Compound; Space group; System; Functional; Mean radial displacement of the defect's first coordination shell (positive outward) [angstrom]; Largest host-atom relaxation distance [angstrom]
Ga3AsBi2; Cm; neutral Bi-on-Ga antisite (next to 2 As and 2 Bi), 30-atom cell; DFT-PBEsol; 0.291; 0.410
MgCdF₄; Cmmm, #65; neutral vacant Cd site (VCd), 24-atom supercell at +1.5% (010) epitaxial strain, {110} in tetragonal indexing; DFT-PBEsol; 0.122; 0.239